Simulation summary

When a 2D sheet of orthorhombic CaThBr6 [Pmma] (1 layer) is calculated with rVV10 (remark: doubtful: a label or description may not fit the structure that was computed), the ionization energy is 6.54 eV.
We ran DFT (r2SCAN) on a (10-10)-oriented surface of trigonal Ba2MgF6 [P-3m1] (14.9 Å film) and found that its ionization energy is 6.12 eV.
When a (010)-oriented surface of orthorhombic In2S3 [Fddd] (5.4 Å film) is calculated with hybrid DFT (HSE06), the ionization energy is 6.99 eV.
When a (010)-oriented surface of orthorhombic Ca2SnSe4 [Pbam] (5.8 Å film) is calculated with HSEsol, the ionization energy is 5.70 eV.